Calculations on a missing nitrogen atom paired with a phosphorus substitutional on silicon in β-silicon nitride (N site, CN = 3 (Si), d_avg = 1.74 Å, M = 0 μB (q = 0), 1 μB (q = -1)) with HISS (remark: one charge is never the lowest (negative U); such barriers missed their lab check, and real ones can be far lower) yield a classical barrier for electron capture at charge state 0 (configuration-coordinate diagram) of 0.11 eV and a Marcus barrier height for electron trapping at the defect with charge 0 of 0.07 eV. Calculations on a missing gallium atom paired with a phosphorus substitutional on nitrogen in wurtzite gallium nitride (N↑ − N↓ equivalent to 0 μB at q = -1 and 1 μB at q = -2) with DD-r2SCAN (remark: the same atoms are lower as another defect; a lower electronic state was found; such barriers missed their lab check, and real ones can be far lower) yield a classical barrier for electron capture at charge state -1 (configuration-coordinate diagram) of 0.00 eV and a Marcus barrier height for electron trapping at the defect with charge -1 of 0.01 eV. Calculations on an arsenic self-interstitial in zinc blende gallium arsenide [F-43m] (total spin moment of 0 μB in the +1 charge state and 1 μB in the 0 charge state, with a metastable structure in the 0 charge state) with DD-r2SCAN (remark: one vibration describes it poorly; such barriers missed their lab check, and real ones can be far lower) yield a classical barrier for electron capture at charge state +1 (configuration-coordinate diagram) of 0.14 eV. Calculations on an antimony substitutional on silicon in sinoite (disilicon dinitride oxide) (N↑ − N↓ equivalent to 1 μB at q = 0 and 0 μB at q = -1) with HISS (remark: such barriers missed their lab check, and real ones can be far lower) yield a classical barrier for electron capture at charge state 0 (configuration-coordinate diagram) of 0.87 eV, a Marcus barrier height for electron trapping at the defect with charge 0 of 0.82 eV, a hole capture barrier E_b (classical, CCD, initial charge state q = -1) of 1.75 eV and a Marcus hole-capture barrier, q = -1 of 1.06 eV. Calculations on a nickel substitutional on zirconium in monoclinic zirconia (N↑ − N↓ equivalent to 1 μB at q = +1 and 2 μB at q = 0) with DD-r2SCAN (remark: the same atoms are lower as another defect; the carrier changes its orbital on the way; the host also self-traps holes; from an extrapolated curve; such barriers missed their lab check, and real ones can be far lower) yield a hole capture barrier E_b (classical, CCD, initial charge state q = 0) of 0.01 eV. Calculations on an interstitial boron atom in low quartz (silica) (total spin moment of 1 μB in the +2 charge state and 0 μB in the +1 charge state, with a metastable structure in the +2 charge state) with HISS (remark: one charge is never the lowest (negative U); such barriers missed their lab check, and real ones can be far lower) yield a hole capture barrier E_b (classical, CCD, initial charge state q = +1) of 0.01 eV and a Marcus hole-capture barrier, q = +1 of 0.02 eV. Calculations on an interstitial hydrogen atom paired with a tungsten substitutional on hafnium in monoclinic hafnium oxide (total spin moment of 2 μB in the -1 charge state and 1 μB in the -2 charge state, with a metastable structure in the -1 charge state) with DFT (r2SCAN) (remark: the host also self-traps holes; such barriers missed their lab check, and real ones can be far lower) yield a hole capture barrier E_b (classical, CCD, initial charge state q = -2) of 2.20 eV. Calculations on Ge on Al's site next to a vacancy of N in wurtzite AlN [P63mc] (net spin 1 μB at charge -1 and 0 μB at charge -2, in a metastable form at charge -2) with DD-r2SCAN (remark: one charge is never the lowest (negative U); a lower electronic state was found; such barriers missed their lab check, and real ones can be far lower) yield a classical barrier for electron capture at charge state -1 (configuration-coordinate diagram) of 0.00 eV and a Marcus barrier height for electron trapping at the defect with charge -1 of 0.01 eV. Calculations on an interstitial chlorine atom paired with a substitutional tin atom in diamond cubic silicon (N↑ − N↓ equivalent to 0 μB at q = +1 and 1 μB at q = 0) with DD-r2SCAN (remark: the pair isn't bound at some charges; from an extrapolated curve; such barriers missed their lab check, and real ones can be far lower) yield a classical barrier for electron capture at charge state +1 (configuration-coordinate diagram) of 0.05 eV. With DFT (r2SCAN), we obtain for P on C's site next to P on Si's site in 4H-SiC [P63mc] (on the hexagonal site of C and the quasi-cubic site of Si, net spin 1 μB at charge +1 and 0 μB at charge 0) (remark: one charge is never the lowest (negative U); such barriers missed their lab check, and real ones can be far lower) a classical barrier for electron capture at charge state +1 (configuration-coordinate diagram) of 0.00 eV, a Marcus barrier height for electron trapping at the defect with charge +1 of 0.01 eV and a Marcus hole-capture barrier, q = 0 of 0.83 eV. With DFT (r2SCAN), we obtain for an oxygen self-interstitial paired with an oxygen self-interstitial in IGZO (InGaZnO4) [P2/m] (cation-ordered structure, total magnetic moment 0 μB for q = +2 and 1 μB for q = +1, metastable configuration at q = +2) (remark: a lower electronic state was found; one charge is never the lowest (negative U); the pair isn't bound at some charges; one charge would lose its carrier to a band; such barriers missed their lab check, and real ones can be far lower) a hole capture barrier E_b (classical, CCD, initial charge state q = +1) of 0.57 eV and a Marcus hole-capture barrier, q = +1 of 0.58 eV. With DD-r2SCAN, we obtain for a tin substitutional on lanthanum in hexagonal lanthanum oxide [P-3m1] (total spin moment of 0 μB in the +1 charge state and 1 μB in the 0 charge state, with a metastable structure in the +1 charge state) (remark: one charge is never the lowest (negative U); the host also self-traps holes; such barriers missed their lab check, and real ones can be far lower) a hole capture barrier E_b (classical, CCD, initial charge state q = 0) of 1.04 eV and a Marcus hole-capture barrier, q = 0 of 0.61 eV. With DFT (r2SCAN), we obtain for an oxygen self-interstitial in periclase (magnesium oxide) (N↑ − N↓ equivalent to 1 μB at q = +1 and 0 μB at q = 0) (remark: from an extrapolated curve; such barriers missed their lab check, and real ones can be far lower) a hole capture barrier E_b (classical, CCD, initial charge state q = 0) of 0.16 eV and a Marcus hole-capture barrier, q = 0 of 0.17 eV. With DD-r2SCAN, we obtain for a carbon substitutional on oxygen in bixbyite indium oxide [Ia-3] (N↑ − N↓ equivalent to 1 μB at q = +3 and 0 μB at q = +2) (remark: it has rearranged away from the named sites; a lower state was found; one charge is never the lowest (negative U); the host also self-traps holes; such barriers missed their lab check, and real ones can be far lower) a hole capture barrier E_b (classical, CCD, initial charge state q = +2) of 0.49 eV. Calculations on a technetium substitutional on titanium in antiferrodistortive strontium titanate (N↑ − N↓ equivalent to 2 μB at q = +1 and 3 μB at q = 0) with DFT (r2SCAN) (remark: the carrier changes its orbital on the way; depends on the cell's size; may include a distortion of the host itself; such barriers missed their lab check, and real ones can be far lower) yield a classical barrier for electron capture at charge state +1 (configuration-coordinate diagram) of 0.04 eV, a Marcus barrier height for electron trapping at the defect with charge +1 of 0.04 eV and a Marcus hole-capture barrier, q = 0 of 0.05 eV. With hybrid DFT (HSE06), we obtain for an oxygen divacancy in HZO (HfZrO4) [Pc] (O sites coordinated by 2 Hf + 1 Zr (mean bond 2.11 Å) and by 2 Hf + 2 Zr (mean bond 2.19 Å), magnetic moment 1 μB for q = -1 and 0 μB for q = -2, q = -1 in its metastable geometry) (remark: one charge is never the lowest (negative U); such barriers missed their lab check, and real ones can be far lower) a classical barrier for electron capture at charge state -1 (configuration-coordinate diagram) of 0.00 eV and a Marcus barrier height for electron trapping at the defect with charge -1 of 0.00 eV. Calculations on a missing gallium atom paired with a magnesium substitutional on gallium in beta-gallium oxide [C2/m] (4-fold O-coordinated Ga site (mean distance 1.84 Å) and 6-fold O-coordinated Ga site (mean distance 2.00 Å), total magnetic moment 2 μB for q = -2 and 1 μB for q = -3, metastable configuration for q = -3) with DD-r2SCAN (remark: the pair isn't bound at some charges; the host also self-traps holes; its two charges lie on unlike sites; from an extrapolated curve; such barriers missed their lab check, and real ones can be far lower) yield a hole capture barrier E_b (classical, CCD, initial charge state q = -3) of 1.05 eV. Calculations on a platinum substitutional on titanium in rutile (titanium dioxide) (N↑ − N↓ equivalent to 2 μB at q = +2 and 1 μB at q = +1) with DD-r2SCAN (remark: the spin is unsure; depends on the cell's size; the host also self-traps holes; such barriers missed their lab check, and real ones can be far lower) yield a hole capture barrier E_b (classical, CCD, initial charge state q = +1) of 0.00 eV and a Marcus hole-capture barrier, q = +1 of 0.01 eV. With hybrid DFT (HSE06), we obtain for a tungsten substitutional on aluminum in sapphire (alumina) (N↑ − N↓ equivalent to 0 μB at q = +3 and 1 μB at q = +2) (remark: the carrier changes its orbital on the way; a lower state was found; such barriers missed their lab check, and real ones can be far lower) a hole capture barrier E_b (classical, CCD, initial charge state q = +2) of 0.27 eV and a Marcus hole-capture barrier, q = +2 of 0.24 eV. Calculations on a molybdenum substitutional on germanium in rutile germanium dioxide (N↑ − N↓ equivalent to 1 μB at q = +1 and 2 μB at q = 0) with DFT (r2SCAN) (remark: such barriers missed their lab check, and real ones can be far lower) yield a classical barrier for electron capture at charge state +1 (configuration-coordinate diagram) of 0.00 eV, a Marcus barrier height for electron trapping at the defect with charge +1 of 0.00 eV, a hole capture barrier E_b (classical, CCD, initial charge state q = 0) of 0.35 eV and a Marcus hole-capture barrier, q = 0 of 0.33 eV. Calculations on C on O's site in rutile SnO2 [P42/mnm] (net spin 0 μB at charge +4 and 1 μB at charge +3, in a metastable form at charge +4 and +3) with hybrid DFT (HSE06) (remark: it has rearranged away from the named sites; one charge is never the lowest (negative U); the same atoms are lower as another defect; such barriers missed their lab check, and real ones can be far lower) yield a hole capture barrier E_b (classical, CCD, initial charge state q = +3) of 0.06 eV. With HISS, we obtain for a bismuth substitutional on yttrium in bixbyite yttrium oxide (Y site, CN = 6 (O), d_avg = 2.28 Å, M = 1 μB (q = +1), 0 μB (q = 0)) (remark: one charge is never the lowest (negative U); the host also self-traps holes; such barriers missed their lab check, and real ones can be far lower) a hole capture barrier E_b (classical, CCD, initial charge state q = 0) of 0.31 eV and a Marcus hole-capture barrier, q = 0 of 0.21 eV.